Within LDA, BaAl2S4 (I422) is found to have a volume of 23.9 Å³ per atom.